DFT results

Te2O3F2 in P-1 by HSE06 → calculated band-gap energy 4.7 eV